Simulation summary

| crystal | symmetry | system | functional | remark | result |
|---|---|---|---|---|---|
| Sc5Zn4Al | P4/mmm | - | PET-MAD-S 1.6 (machine-learned potential) | - | formation energy per atom -0.45 eV per atom |
| TaSn2S2Se4 | C2/m | +0.75% shear strain between [010] and [100] | rev-vdW-DF2 | - | average DOS within approximately ±0.2 eV of the Fermi level 0.244 states/eV per atom; elastic strain energy 0.086 meV per atom; shear stress 0.156 GPa |
| Hg3BiI3 | Pm | -4.5% uniaxial strain along [010] | r2SCAN | doubtful: two programs disagree under PBEsol | extinction coefficient at 589 nm 0.721 |
| C18H4Cl4As4S4 | P-1 | +3% uniaxial strain along [001] | HSE12s+SOC | - | theoretical electronic band gap 1.34 eV |
| ScCuOSe | R-3m, rhombohedral | - | SevenNet-0 (machine-learned potential) | - | V/N 15.2 Å³ per atom |
| CaPbC2O6 | R-3, rhombohedral | - | TM | - | V/N 13.4 Å³ per atom |
| VSn4S6Se4 | P3m1, trigonal | - | r2SCAN+rVV10 | - | magnetic moment per atom 0.07 μ_B/atom |
| IrTeBr | P3m1, trigonal | - | r2SCAN+rVV10 | - | theoretical electronic band gap 1.33 eV |
| ruthenium silicide Ru8Si | I4/mmm, tetragonal | - | optB88-vdW | - | average DOS within approximately ±0.2 eV of the Fermi level 0.942 states/eV per atom |
| V3Co intermetallic | Pm-3n, cubic | +2% (110) biaxial strain | mTASK | doubtful: the run may have ended in a false, metastable or unconverged electronic or spin state | average DOS within approximately ±0.2 eV of the Fermi level 0.607 states/eV per atom |
| CrWFe10 intermetallic | Cm, monoclinic | - | HSE06 | - | theoretical electronic band gap 0.00 eV |
| VRh intermetallic | Pmma, orthorhombic | - | RPA@r2SCAN | - | formation energy per atom -0.38 eV per atom |
| TaMo2 | Fd-3m | on the lattice of TaV2 | r2SCAN | - | Hill-averaged Poisson ratio 0.414; longitudinal sound velocity vl (polycrystalline) 5.972 km/s; polycrystalline transverse sound velocity 2.282 km/s; Debye characteristic temperature from elastic data 312.8 K |
| SrZnBiF | P4/nmm | +1% biaxial strain in the (001) plane | N12 | - | theoretical electronic band gap 0.00 eV |
| Ru4NiRh3Co6 | Pm | - | PBEsol | - | formation energy per atom 0.12 eV per atom |
| LaLi5 | F-43m | - | optB86b-vdW | doubtful: it includes the strain energy of another functional's geometry | formation energy per atom 0.09 eV per atom |
| TiFe3Tl2 intermetallic | P4/mmm, tetragonal | - | BLYP | doubtful | magnetic moment per atom 0.94 μ_B/atom |
| C28H32HgO9 | C2, monoclinic | - | HSE06+D3 | - | mean distance d_avg of the 12 nearest atoms from the Hg site 2.631 angstrom |
| CsRbCa2Bi2 | P4mm | - | DD-r2SCANH | - | theoretical minimum direct band gap 2.198 eV |
| NdAs2O4Cl | P4/mmm, tetragonal | - | BEEF-vdW | - | formation energy per atom -1.71 eV per atom |
| OsCl4 | Cmmm | +1% biaxial strain in the (001) plane | BEEF-vdW | - | magnetic moment per atom 0.00 μ_B/atom |
| thulium palladium platinum phosphide Tm2PdPtP2 | P-4m2, tetragonal | - | r2SCAN | - | spin polarization around the Fermi energy -83.89 %; maximum site-projected spin moment 1.804 μB |
| TaNbRuCo3 | R3m | - | SCAN+rVV10 | - | theoretical electronic band gap 0.00 eV |
| TiMoGe | Pnma | -1% uniaxial strain along [010] | r2SCAN | - | longest Ge bond length in the first coordination shell 2.828 angstrom; average lateral strain 0.313 % |
| BaEu2Cu6Al3 intermetallic | C2/m, monoclinic | - | HSE06 | - | theoretical electronic band gap 0.00 eV |
| CaEuFe4Si4 | Cmmm | -3% biaxial strain in the (010) plane, other dimensions held | PBEsol+SOC | - | magnetic moment per atom 0.92 μ_B/atom |
| FeGaAl intermetallic | P42/mmc, tetragonal | - | r2SCAN | not the ground state | theoretical electronic band gap 0.00 eV |
| Cs4BiPO5 | Cm, monoclinic | - | DD-RSH-CAM | - | theoretical minimum direct band gap 3.724 eV; median photon energy of the optical transitions 10.11 eV |
| barium molybdenum oxide Ba2MoO5 | I4mm, tetragonal | - | MACE-MPA-0+D3(BJ) (machine-learned potential) | - | c11 84.59 GPa; c12 29.21 GPa; c13 16.39 GPa; c33 45.82 GPa; c44 9.22 GPa |
| wolframite InTaO4 | P2/c, monoclinic | +1% (001) biaxial strain | HSE06 | - | longest O bond length in the first coordination shell 2.142 angstrom; εzz (z normal to the (001) plane) -0.864 % |
| Ga4Al3P6As | R3m, rhombohedral | - | HSE06 | - | theoretical electronic band gap 2.06 eV |
| hafnium iron silicide HfFeSi | P4/nmm, tetragonal | - | PBEsol | - | formation energy per atom -0.78 eV per atom |